Simulation summary

LAK on r2SCAN geometries predicts that a Zn atom (neighbours O at 1.87, 2.06, 2.20 and 2.20 Å; H at 1.90 Å; nearest metal Ga at 2.85 Å; 1.9 Å from the defect) at an O vacancy holding two H (charge 0; as two H on metals; the missing O was bonded to 2 In and 2 Zn; nearest metals Zn at 2.0 Å, In at 2.1 Å, In at 2.2 Å, Zn at 2.5 Å and Zn at 3.4 Å) in amorphous InGaZnO_x (In/Ga/Zn molar ratio 2/1/1) (remark: such values missed their lab check; a learned potential made the glass) has a ⁶⁷Zn C_Q of -32.0 MHz and a quadrupolar asymmetry parameter ηQ of 0.85.